Simulation summary

At the HSE06 level, SnBaLi2O4 (I-42m, tetragonal) (lattice fixed to that of Li2BaGeO4) shows a computed smallest valence-to-conduction band gap at the same k-point of 4.409 eV.